Calculated properties

PBEsol gives a (100)-cut slab of NiGe (ca. 8 Å thick, outermost germanium exchanged for aluminum) a mean nearest-neighbor separation of 2.338 Å, a height difference Δz between the highest and lowest atoms of 6.952 Å and a substituent–host NN distance in the slab of 2.355 Å. PBE gives RbMnBr3(10-10) (P63/mmc, hexagonal) (thickness t = 13.2 Å) a mean nearest-neighbor separation of 2.876 Å, a distance between the top and bottom atomic planes of the slab of 10.93 Å and a min. internuclear distance of 2.662 Å. PBEsol predicts that a (0001)-oriented surface of geikielite (MgTiO3) (thickness t = 18.5 Å) has a mean nearest-neighbor separation of 1.894 Å, a distance between the top and bottom atomic planes of the slab of 16.57 Å and a min. internuclear distance of 1.838 Å. r²SCAN+D3(BJ) gives a nanosheet of InGaSSe (R3m, rhombohedral) (2-layer-thick film) a mean nearest-neighbor separation of 2.493 Å, a height difference Δz between the highest and lowest atoms of 13.20 Å and an average interlayer spacing of 8.306 Å. r2SCAN gives β-Sn(001) (I41/amd, tetragonal) (thickness t = 4.0 Å) a mean nearest-neighbor separation of 2.957 Å, a distance between the top and bottom atomic planes of the slab of 2.984 Å and a min. internuclear distance of 2.938 Å. PBE predicts that delta-HfN(001) (thickness t = 18.2 Å) has a mean nearest-neighbor separation of 2.239 Å, a distance between the top and bottom atomic planes of the slab of 16.08 Å and a min. internuclear distance of 2.149 Å. PBEsol gives In3As2Sb(100) (I-4m2, tetragonal) (thickness t = 4.4 Å) a mean nearest-neighbor separation of 2.624 Å, a distance between the top and bottom atomic planes of the slab of 3.625 Å and a min. internuclear distance of 2.579 Å. PBEsol predicts that Cd2Hg2SeTe3(11-20) (P3m1, trigonal) (thickness t = 6.8 Å) has a mean nearest-neighbor separation of 2.712 Å, a distance between the top and bottom atomic planes of the slab of 5.020 Å and a min. internuclear distance of 2.587 Å. PBEsol predicts that NbP(110) (I41md, tetragonal) (thickness t = 8.2 Å) has a mean nearest-neighbor separation of 2.461 Å, a distance between the top and bottom atomic planes of the slab of 7.152 Å and a min. internuclear distance of 2.380 Å. PBEsol gives Ca2NI(11-20) (R-3m, rhombohedral) (thickness t = 5.6 Å) a mean nearest-neighbor separation of 2.521 Å, a distance between the top and bottom atomic planes of the slab of 4.780 Å and a min. internuclear distance of 2.178 Å. PBE gives NaInF4(11-20) (R-3m, rhombohedral) (thickness t = 5.8 Å) a mean nearest-neighbor separation of 2.119 Å, a distance between the top and bottom atomic planes of the slab of 5.483 Å and a min. internuclear distance of 2.032 Å. PBE predicts that the (110) surface of β-MoGe2 (I4/mmm) (9.4 Å film) has a mean nearest-neighbor separation of 2.614 Å, a distance between the top and bottom atomic planes of the slab of 7.202 Å and a min. internuclear distance of 2.579 Å. PBE gives MgSiO3(001) (C2/m, monoclinic) (thickness t = 11.1 Å) a mean nearest-neighbor separation of 1.703 Å, a distance between the top and bottom atomic planes of the slab of 10.01 Å and a min. internuclear distance of 1.594 Å. PBEsol gives Mn2Fe2Co(100) (C2/m, monoclinic) (thickness t = 17.2 Å) a mean nearest-neighbor separation of 2.381 Å, a distance between the top and bottom atomic planes of the slab of 16.02 Å and a min. internuclear distance of 2.368 Å. r2SCAN predicts that CsO(010) (Immm, orthorhombic) (thickness t = 6.4 Å) has a mean nearest-neighbor separation of 2.183 Å, a distance between the top and bottom atomic planes of the slab of 4.308 Å and a min. internuclear distance of 1.510 Å. PBEsol gives orthorhombic RuB2(100) (thickness t = 5.7 Å) a mean nearest-neighbor separation of 1.850 Å, a distance between the top and bottom atomic planes of the slab of 4.114 Å and a min. internuclear distance of 1.697 Å. r2SCAN predicts that antifluorite K2O(110) (thickness t = 11.2 Å) has a mean nearest-neighbor separation of 2.682 Å, a distance between the top and bottom atomic planes of the slab of 9.068 Å and a min. internuclear distance of 2.605 Å. PBE gives CoAuSe4(010) (P21/c, monoclinic) (thickness t = 12.0 Å) a mean nearest-neighbor separation of 2.441 Å, a distance between the top and bottom atomic planes of the slab of 10.70 Å and a min. internuclear distance of 2.327 Å. PBE predicts that AuAg2(10-11) (P-3m1, trigonal) (thickness t = 4.8 Å) has a mean nearest-neighbor separation of 2.917 Å, a distance between the top and bottom atomic planes of the slab of 2.484 Å and a min. internuclear distance of 2.912 Å. r2SCAN gives the (11-20) surface of MgPbSeTe (R3m) (4.3 Å film) a mean nearest-neighbor separation of 2.680 Å, a distance between the top and bottom atomic planes of the slab of 2.525 Å and a min. internuclear distance of 2.559 Å. PBE predicts that ZrCuSiAs(100) (P4/nmm, tetragonal) (thickness t = 3.7 Å) has a mean nearest-neighbor separation of 2.487 Å, a distance between the top and bottom atomic planes of the slab of 2.995 Å and a min. internuclear distance of 2.388 Å. PBEsol predicts that the (100) surface of Ga2AlAs2Sb (Pmn21) (8.2 Å film) has a mean nearest-neighbor separation of 2.481 Å, a distance between the top and bottom atomic planes of the slab of 6.977 Å and a min. internuclear distance of 2.436 Å. PBEsol predicts that a (001)-cut slab of CrB (ca. 9 Å thick, outermost chromium exchanged for molybdenum) has a mean nearest-neighbor separation of 1.957 Å, a height difference Δz between the highest and lowest atoms of 7.413 Å and a substituent–host NN distance in the slab of 2.182 Å. PBEsol gives RuIr(11-20) (P-6m2, hexagonal) (thickness t = 8.1 Å) a mean nearest-neighbor separation of 2.573 Å, a distance between the top and bottom atomic planes of the slab of 6.527 Å and a min. internuclear distance of 2.569 Å. PBEsol predicts that MgZn2SeTe2(010) (Imm2, orthorhombic) (thickness t = 6.4 Å) has a mean nearest-neighbor separation of 2.547 Å, a distance between the top and bottom atomic planes of the slab of 4.758 Å and a min. internuclear distance of 2.441 Å. PBEsol predicts that the (100) surface of Ga2AlPAs2 (I-4m2) (4.0 Å film) has a mean nearest-neighbor separation of 2.348 Å, a distance between the top and bottom atomic planes of the slab of 3.264 Å and a min. internuclear distance of 2.279 Å. PBE gives Si2CGe(11-20) (P3m1, trigonal) (thickness t = 8.7 Å) a mean nearest-neighbor separation of 2.073 Å, a distance between the top and bottom atomic planes of the slab of 8.875 Å and a min. internuclear distance of 1.764 Å. PBEsol predicts that InGaTe2(11-20) (R-3m, rhombohedral) (thickness t = 4.2 Å) has a mean nearest-neighbor separation of 2.791 Å, a distance between the top and bottom atomic planes of the slab of 2.628 Å and a min. internuclear distance of 2.668 Å. PBE gives the (110) surface of Ni3Zn2Ga (P4/mmm) (5.9 Å film) a mean nearest-neighbor separation of 2.451 Å, a distance between the top and bottom atomic planes of the slab of 4.547 Å and a min. internuclear distance of 2.373 Å. PBEsol predicts that a (110) film of Au (about 13 Å thick, with Ag for the outermost Au) has a mean nearest-neighbor separation of 2.825 Å, a height difference Δz between the highest and lowest atoms of 11.34 Å and a substituent–host NN distance in the slab of 2.800 Å. PBE predicts that Al2NP(11-20) (R3m, rhombohedral) (thickness t = 5.2 Å) has a mean nearest-neighbor separation of 1.978 Å, a distance between the top and bottom atomic planes of the slab of 4.338 Å and a min. internuclear distance of 1.816 Å. r2SCAN predicts that Nb2Cr2CN(110) (P4mm, tetragonal) (thickness t = 8.6 Å) has a mean nearest-neighbor separation of 2.043 Å, a distance between the top and bottom atomic planes of the slab of 6.873 Å and a min. internuclear distance of 1.971 Å.